First-principles data

HISS gives the (100) surface of EuZn2Sn2 [P4/nmm] (6.8 Å film) a spin polarisation in the vicinity of the Fermi level of -14.60 % and a largest on-site spin moment of 7.026 Bohr magnetons.